r2SCAN+rVV10 predicts that a neutral P atom on N's site in bare AlN(0001) with a (2×2) Al adatom reconstruction (1.00 nm² cell) (remark: includes a rearrangement of the surface) has a Hirshfeld charge of the P atom (in the fourth atomic layer) of -0.18 e.